Relaxed structures from a DFT study of the etch step (*O)3Si(OCH3) + HCl(g) → (*O)2SiCl(OCH3) + *OH (HCl breaking the Si-O back bond) on α-cristobalite SiO2(101) with 4.9 OCH3 per nm²

They can include metastable forms, forms that only their symmetry keeps from distorting, and reference structures, such as a clean host or a free molecule. Many lattices were held, and may come from another functional. Learned potentials proposed many of the starting structures, and made any amorphous part.

A slab (8 C, 1 Cl, 33 H, 64 O and 32 Si atoms), relaxed in r2SCAN+rVV10 with the first 40 atoms held:
138
Lattice="12.8567 0 0 -2.0524 12.6918 0 0 0 25" pbc="T T F"
H 7.08 2.814 6
H 3.353 5.987 6
H -0.375 9.16 6
H 8.755 12.333 6
H 1.73 0.184 6.474
H 10.859 3.357 6.474
H 7.132 6.53 6.474
H 3.405 9.703 6.474
O 5.86 1.102 7.332
O 2.133 4.275 7.332
O 11.262 7.448 7.332
O 7.535 10.621 7.332
Si 6.589 2.542 7.355
Si 2.862 5.715 7.355
Si -0.866 8.888 7.355
Si 8.264 12.061 7.355
Si 2.254 0.295 7.843
O 9.267 0.518 7.774
Si 11.383 3.467 7.843
O 5.539 3.691 7.774
Si 7.656 6.64 7.843
O 1.812 6.864 7.774
Si 3.929 9.813 7.843
O 10.941 10.037 7.774
O 0 2.816 7.898
O 9.129 5.989 7.898
O 5.402 9.162 7.898
O 1.675 12.335 7.898
Si 5.232 0.017 8.345
O 2.383 1.84 8.29
Si 1.505 3.19 8.345
O 11.512 5.013 8.29
Si 10.634 6.363 8.345
O 7.785 8.186 8.29
Si 6.907 9.536 8.345
O 4.058 11.358 8.29
O 7.806 2.577 8.414
O 4.078 5.75 8.414
O 0.351 8.923 8.414
O 9.481 12.096 8.414
Si 9.102 1.718 8.844
Si 1.651 8.066 8.847
Si 10.779 11.238 8.844
O 10.408 2.669 8.872
Si 5.376 4.891 8.85
O 6.68 5.845 8.866
O 2.952 9.025 8.864
O -0.773 12.194 8.866
O 5.28 0.633 9.848
O 1.509 3.857 9.812
O 10.65 7.02 9.823
O 7.01 10.137 9.828
O 8.868 1.1 10.328
O 5.177 4.292 10.336
O 1.46 7.486 10.338
O 10.582 10.651 10.33
H 5.444 11.917 10.791
O 0.152 2.23 11.328
Si 0.921 3.651 11.298
O 9.218 5.427 11.296
Si 10.033 6.825 11.303
Si 6.329 9.974 11.286
Si 4.699 0.497 11.354
O 5.536 8.572 11.388
O 5.26 11.191 11.402
O 1.912 11.759 11.458
O 3.631 1.669 11.673
O -0.106 4.836 11.674
O 9.041 8.041 11.679
Si 9.495 1.355 11.806
Si 5.754 4.498 11.836
Si 2.034 7.687 11.838
Si -1.687 10.869 11.82
O 10.953 0.677 11.9
O -0.213 10.22 11.939
O 7.22 3.83 11.966
O 3.494 7.02 11.979
O 9.65 2.935 12.106
O 5.906 6.067 12.188
O 2.172 9.247 12.233
O -1.544 12.438 12.184
Si 12.466 1.081 12.317
O 2.145 3.725 12.343
Si 8.744 4.262 12.307
O 5.905 0.696 12.41
O 11.233 6.835 12.389
Si 5.018 7.407 12.378
O 7.507 10.054 12.391
Si 1.3 10.597 12.387
Si 3.416 2.836 12.787
Si -0.304 5.998 12.79
O 1.002 6.956 12.844
Si 8.824 9.208 12.792
O 10.148 10.152 12.845
O 8.528 0.652 12.886
O 4.74 3.769 12.865
Si 7.051 0.497 13.514
O 12.547 1.656 13.83
O 8.925 4.843 13.804
O 5.144 7.933 13.899
O 1.348 11.144 13.913
O 2.998 2.27 14.239
O -0.563 5.416 14.277
O 8.56 8.621 14.273
Cl 4.848 11.397 14.474
O 6.843 1.664 14.625
H 9.531 3.071 14.73
H 0.641 3.767 14.691
H 6.537 6.615 14.716
H 9.783 6.989 14.69
H 4.16 0.64 14.816
H 0.832 0.262 14.869
C -0.095 0.835 14.972
C 9.305 4.116 14.965
H 1.384 5.352 15.028
C 5.642 7.178 14.997
H 0.246 9.748 15.004
C 1.204 10.281 15.035
H 11.925 0.144 15.124
C 0.451 4.779 15.056
C 9.56 7.989 15.068
H 10.483 8.58 15.082
H 2.02 9.552 15.071
C 3.754 1.575 15.217
H 10.199 4.582 15.385
H 4.877 6.484 15.364
H 4.571 2.199 15.585
H 8.489 4.152 15.691
H -0.013 1.493 15.84
H 5.904 7.881 15.789
H 1.236 10.898 15.936
H 3.078 1.336 16.042
C 7.214 1.55 15.989
H 8.284 1.343 16.101
H 0.093 4.735 16.087
H 9.172 7.913 16.086
H 6.651 0.752 16.482
H 6.987 2.501 16.476

A slab (8 C, 1 Cl, 33 H, 64 O and 32 Si atoms), relaxed in r2SCAN+rVV10 with the first 40 atoms held:
138
Lattice="12.8567 0 0 -2.0524 12.6918 0 0 0 25" pbc="T T F"
H 7.08 2.814 6
H 3.353 5.987 6
H -0.375 9.16 6
H 8.755 12.333 6
H 1.73 0.184 6.474
H 10.859 3.357 6.474
H 7.132 6.53 6.474
H 3.405 9.703 6.474
O 5.86 1.102 7.332
O 2.133 4.275 7.332
O 11.262 7.448 7.332
O 7.535 10.621 7.332
Si 6.589 2.542 7.355
Si 2.862 5.715 7.355
Si -0.866 8.888 7.355
Si 8.264 12.061 7.355
Si 2.254 0.295 7.843
O 9.267 0.518 7.774
Si 11.383 3.467 7.843
O 5.539 3.691 7.774
Si 7.656 6.64 7.843
O 1.812 6.864 7.774
Si 3.929 9.813 7.843
O 10.941 10.037 7.774
O 0 2.816 7.898
O 9.129 5.989 7.898
O 5.402 9.162 7.898
O 1.675 12.335 7.898
Si 5.232 0.017 8.345
O 2.383 1.84 8.29
Si 1.505 3.19 8.345
O 11.512 5.013 8.29
Si 10.634 6.363 8.345
O 7.785 8.186 8.29
Si 6.907 9.536 8.345
O 4.058 11.358 8.29
O 7.806 2.577 8.414
O 4.078 5.75 8.414
O 0.351 8.923 8.414
O 9.481 12.096 8.414
Si 9.103 1.717 8.847
Si 1.651 8.066 8.843
Si 10.779 11.239 8.84
O 10.408 2.673 8.867
Si 5.377 4.89 8.852
O 6.682 5.843 8.867
O 2.954 9.023 8.871
O -0.772 12.193 8.869
O 5.254 0.641 9.844
O 1.516 3.841 9.821
O 10.656 7.003 9.831
O 6.968 10.156 9.829
O 8.897 1.119 10.33
O 5.176 4.293 10.341
O 1.45 7.48 10.333
O 10.583 10.634 10.32
O 5.708 8.311 11.242
O 0.186 2.161 11.317
Si 0.946 3.587 11.306
O 9.288 5.33 11.289
Si 10.063 6.752 11.311
Si 6.323 9.814 11.268
Si 4.723 0.427 11.35
O 2.011 11.645 11.441
O 5.107 10.859 11.519
O 3.589 1.522 11.716
O -0.082 4.758 11.714
O 9.047 7.938 11.717
Si 9.513 1.286 11.811
Si 5.773 4.389 11.844
Si 2.064 7.63 11.82
Si -1.676 10.817 11.807
O 10.979 0.617 11.898
O 7.255 3.751 11.91
O 3.53 6.966 11.899
O -0.194 10.163 11.898
H 4.295 10.461 11.853
O 9.666 2.852 12.203
O 2.212 9.189 12.249
O -1.521 12.376 12.205
Si 12.488 1.023 12.316
O 2.178 3.643 12.345
Si 8.764 4.191 12.31
O 5.896 5.923 12.332
Si 5.06 7.3 12.326
O 5.921 0.63 12.413
O 11.276 6.784 12.385
O 7.509 9.966 12.361
Si 1.31 10.533 12.369
Si 3.421 2.722 12.799
O 4.784 3.594 12.842
Si -0.269 5.945 12.802
O 1.051 6.889 12.836
Si 8.832 9.142 12.787
O 10.165 10.077 12.822
O 8.551 0.518 12.854
Si 7.081 0.457 13.504
O 12.579 1.613 13.823
O 8.878 4.825 13.793
O 5.115 8.011 13.773
O 1.334 11.103 13.887
O 3.007 2.2 14.27
O -0.531 5.4 14.302
O 8.566 8.6 14.286
Cl 4.816 11.4 14.544
O 6.92 1.664 14.581
H 9.839 6.987 14.638
H 0.663 3.734 14.685
H 4.187 0.566 14.805
H 9.521 3.108 14.792
H 6.384 6.715 14.801
H 0.862 0.212 14.854
C -0.049 0.807 14.973
C 9.286 4.16 14.981
C 5.621 7.476 14.99
H 0.033 9.878 14.961
C 1.051 10.284 15.016
C 0.474 4.738 15.072
H 1.41 5.307 15.065
C 9.56 7.95 15.072
H 1.765 9.456 15.085
H 11.96 0.138 15.16
C 3.795 1.5 15.221
H 10.456 8.575 15.162
H 10.181 4.654 15.366
H 4.625 2.123 15.563
H 4.802 7.039 15.572
H 6.075 8.293 15.552
H 8.481 4.222 15.717
H 0.073 1.477 15.828
H 1.137 10.906 15.909
C 7.255 1.578 15.958
H 3.148 1.261 16.068
H 8.322 1.372 16.1
H 0.108 4.669 16.099
H 9.141 7.788 16.068
H 7.017 2.539 16.417
H 6.678 0.791 16.453

A slab (8 C, 1 Cl, 33 H, 64 O and 32 Si atoms), relaxed in r2SCAN+rVV10 with the first 40 atoms held:
138
Lattice="12.8567 0 0 -2.0524 12.6918 0 0 0 25" pbc="T T F"
H 7.08 2.814 6
H 3.353 5.987 6
H -0.375 9.16 6
H 8.755 12.333 6
H 1.73 0.184 6.474
H 10.859 3.357 6.474
H 7.132 6.53 6.474
H 3.405 9.703 6.474
O 5.86 1.102 7.332
O 2.133 4.275 7.332
O 11.262 7.448 7.332
O 7.535 10.621 7.332
Si 6.589 2.542 7.355
Si 2.862 5.715 7.355
Si -0.866 8.888 7.355
Si 8.264 12.061 7.355
Si 2.254 0.294 7.843
O 9.266 0.518 7.774
Si 11.383 3.467 7.843
O 5.539 3.691 7.774
Si 7.656 6.64 7.843
O 1.812 6.864 7.774
Si 3.929 9.813 7.843
O 10.942 10.037 7.774
O 0 2.816 7.898
O 9.129 5.989 7.898
O 5.402 9.162 7.898
O 1.675 12.335 7.898
Si 5.232 0.017 8.345
O 2.383 1.84 8.29
Si 1.505 3.19 8.345
O 11.512 5.013 8.29
Si 10.634 6.363 8.345
O 7.785 8.186 8.29
Si 6.907 9.536 8.345
O 4.058 11.358 8.29
O 7.806 2.577 8.414
O 4.078 5.75 8.414
O 0.351 8.923 8.414
O 9.48 12.096 8.414
Si 9.103 1.717 8.847
Si 1.65 8.066 8.844
Si 10.779 11.24 8.839
O 10.408 2.673 8.868
Si 5.377 4.89 8.852
O 6.682 5.844 8.868
O 2.954 9.022 8.872
O -0.772 12.193 8.869
O 5.254 0.639 9.845
O 1.518 3.844 9.82
O 10.657 7.003 9.831
O 6.97 10.156 9.829
O 8.895 1.117 10.33
O 5.18 4.292 10.342
O 1.447 7.481 10.333
O 10.579 10.634 10.319
O 0.193 2.156 11.308
Si 0.951 3.583 11.305
O 9.293 5.333 11.298
Si 10.07 6.753 11.314
O 5.724 8.308 11.251
Si 6.332 9.814 11.271
Si 4.734 0.424 11.355
O 5.115 10.858 11.521
O 2.036 11.638 11.458
O 3.594 1.511 11.725
O -0.081 4.75 11.721
O 9.055 7.938 11.723
Si 9.521 1.286 11.807
Si 5.778 4.386 11.845
Si 2.068 7.626 11.817
Si -1.67 10.815 11.801
O 10.985 0.614 11.887
O 7.261 3.751 11.912
O 3.537 6.966 11.881
O -0.189 10.161 11.88
H 4.312 10.467 11.886
O 9.677 2.853 12.195
O -1.513 12.374 12.201
Si 12.494 1.02 12.308
O 2.184 3.637 12.342
Si 8.771 4.188 12.313
O 5.898 5.919 12.338
Si 5.062 7.296 12.326
O 2.212 9.183 12.255
O 5.937 0.638 12.41
O 11.287 6.785 12.383
O 7.519 9.971 12.362
Si 1.311 10.527 12.37
Si 3.426 2.716 12.802
O 4.79 3.587 12.842
Si -0.262 5.941 12.804
O 1.064 6.877 12.835
Si 8.84 9.145 12.79
O 10.176 10.077 12.823
O 8.563 0.526 12.86
Si 7.092 0.467 13.507
O 12.579 1.609 13.816
O 8.886 4.809 13.801
O 5.098 8.003 13.776
O 1.302 11.091 13.889
O 3.009 2.202 14.274
O -0.528 5.402 14.306
O 8.57 8.608 14.29
Cl 4.83 11.408 14.546
O 6.924 1.673 14.584
H 9.805 6.965 14.629
H 0.654 3.725 14.675
H 0.939 0.266 14.835
H 4.173 0.56 14.82
H 9.529 3.08 14.778
H 6.406 6.738 14.794
H -0.222 10.024 14.831
C -0.004 0.808 14.959
C 9.297 4.13 14.98
C 5.621 7.474 14.989
C 0.827 10.308 14.979
H 12.044 0.091 15.141
C 0.472 4.727 15.071
H 1.411 5.29 15.069
C 9.553 7.933 15.069
H 1.43 9.402 15.102
C 3.791 1.501 15.229
H 10.465 8.534 15.157
H 10.194 4.619 15.367
H 4.627 2.118 15.564
H 4.817 7.008 15.568
H 6.051 8.301 15.556
H 8.495 4.186 15.72
H 0.081 1.476 15.819
H 0.906 10.914 15.885
C 7.225 1.584 15.967
H 3.144 1.275 16.08
H 8.29 1.387 16.135
H 0.105 4.651 16.097
H 9.134 7.776 16.066
H 6.644 0.79 16.446
H 6.968 2.542 16.424
